Q: What does SevenNet-l3i5+D3(BJ) (machine-learned potential) give for Ba₄Hf₂ZrPbO₁₂ (space group I4/mmm, no. 139)?
A: The Voigt–Reuss–Hill shear modulus is 86.93 GPa, the VRH-averaged elastic modulus E is 218.7 GPa and the highest Γ-point phonon frequency of the simulation cell is 774.0 1/cm.

Q: What does MACE-MPA-0 (machine-learned potential) give for InAlO₃ (space group C2/m, no. 12) (remark: without LO-TO splitting)?
A: The highest-frequency Γ mode without LO–TO splitting is 752 1/cm.

Q: What does PBEsol give for the (010) surface plane of calcium plumbate (space group Pbam, no. 55) (14.6 Å film)?
A: The specific surface energy is 1.11 J/m^2.

Task: estimate the PBE+D3 result for a neutral Te vacancy in rock-salt GaTe (space group Fm-3m) (32-atom cell).
Answer: mean density of states in a window of roughly ±0.4 eV centred on EF 0.385 states/eV per atom

Task: estimate the r²SCAN result for a B atom occupying a Si lattice site (B_Si) in GeSiN₂O (space group P2₁, no. 4) (1 in 6) (remark: doubtful: it includes the strain energy of another functional's geometry).
Answer: substitution energy 3.43 eV

Task: estimate the SevenNet-0 (machine-learned potential) result for La₃Y₃Nb₂O₁₄ (space group Pm, no. 6).
Answer: compression modulus 105 GPa

Task: estimate the PBEsol result for a neutral Sn vacancy defect (Vac_Sn) in L12 lanthanum tristannide (32-atom cell).
Answer: mean density of states in a window of roughly ±0.4 eV centred on EF 0.542 states/eV per atom

Task: estimate the PBE+D3(BJ) result for 1T-VTe2 (space group P-3m1).
Answer: mean density of states in a window of roughly ±0.2 eV centred on EF 0.667 states/eV per atom, average vF 3.223 10⁵ m/s, spin polarisation in the vicinity of the Fermi level 3.28 % and highest spin magnetic moment among all atomic sites 0.732 μB

Task: estimate the PBEsol result for silicon (space group C2/m, no. 12).
Answer: length of lattice vector a 13.80 Å, length of lattice vector b 3.843 Å, cell length c 6.327 Å, D_calc 2.238 g/cm3, mean nearest-neighbor separation 2.337 Å and angle β between the conventional lattice vectors a and c 96.75 degrees
Measurements on Si (phase not stated) find a density of 2.33 g/cm³ (77 K).

Task: estimate the PBE result for WGeSi (space group I4mm).
Answer: atomic volume 14.5 Å^3/atom

Task: estimate the PBE result for the (101̄0) surface plane of NaHg₂ (space group P6/mmm, no. 191) (13.4 Å film).
Answer: mean density of states in a window of roughly ±0.2 eV centred on EF 0.383 states/eV per atom

Task: estimate the PBEsol result for As substituting for C in Si5C (space group I-4m2) (1 in 5).
Answer: mean density of states in a window of roughly ±0.4 eV centred on EF 0.131 states/eV per atom

Task: estimate the LDA result for an In atom occupying a Ge lattice site (In_Ge) (site 3 of 5) in Ge₅SiN₈ (space group Pm, no. 6) (20% In) (remark: doubtful).
Answer: net spin magnetisation per cell 0.193 μB and highest spin magnetic moment among all atomic sites 0.068 μB

Task: estimate the r2SCAN+rVV10 result for LuOBiS₂ (space group P4/nmm, no. 129).
Answer: directionally averaged hole effective mass (harmonic mean) 0.165 m0

Q: What does r2SCAN+rVV10 give for a neutral O interstitial defect (Oᵢ) in t-tellurium (under +1% of biaxial strain in the (0001) plane, 27-atom cell, from the pure elements) (remark: doubtful: it includes the strain energy of another functional's geometry)?
A: The E_form is -0.46 eV.

Q: What does PET-MAD-S 1.6 (machine-learned potential) give for a neutral Li self-interstitial (Liᵢ) in LiAgSe (space group P2₁, no. 4) (24-atom cell, from the pure elements)?
A: The E_form is -0.73 eV.

Task: estimate the PBEsol result for MnSb₄ (space group P1̄, no. 2).
Answer: total magnetic moment per atom 0.43 μ_B/atom

Task: estimate the SevenNet-0 (machine-learned potential) result for the (100) surface plane of TaMoN (space group P4/nmm, no. 129) (4.6 Å film).
Answer: specific surface energy 2.44 J/m^2

Task: estimate the optB88-vdW result for a Ti atom occupying a Nb lattice site (Ti_Nb) in TaNbAsP (space group Imm2, no. 44) (11.1% Ti).
Answer: mean density of states in a window of roughly ±0.4 eV centred on EF 0.260 states/eV per atom

Q: What does PET-OMAD-S (machine-learned potential) give for HfSnGeSi₃N₈ (space group Pm, no. 6)?
A: The heat of formation is -0.81 eV/atom.

Task: estimate the HSE06@PBE result for Ag₃SnP₇ (space group P2₁/m, no. 11) (remark: doubtful).
Answer: calculated smallest direct gap 1.270 eV

Q: What does PBE give for Li3Cd (space group Pm-3m)?
A: The mean density of states in a window of roughly ±0.4 eV centred on EF is 0.390 states/eV per atom, the Voigt–Reuss–Hill shear modulus is 10.36 GPa, the VRH-averaged elastic modulus E is 26.87 GPa and the ν_VRH is 0.296.

Task: estimate the PBEsol result for Cu substituting for Ni in half-Heusler NiMnSb (space group F-43m) (12.5% Cu).
Answer: mean density of states in a window of roughly ±0.4 eV centred on EF 0.300 states/eV per atom, net spin magnetisation per cell 33 μB and highest spin magnetic moment among all atomic sites 3.630 μB

Task: estimate the r2SCAN+rVV10 result for the (110) surface of Heusler VMn2Al (space group Fm-3m) (6.2 Å film) (remark: doubtful: it includes the strain energy of another functional's geometry).
Answer: specific surface energy 2.21 J/m^2